Calculated properties

Compound & Symmetry & Method & Calculated Eg (direct) [eV] & Mass density [g/cm³] & ΔE vs. competing phases [meV per atom] & measured \\
\hline
orthorhombic Ta2SrO6 & No. 41 & HSE06 & 6.02 & 7.48 & 44 & Ta2SrO6 (orthorhombic, Pnma): band gap 4.4 eV \\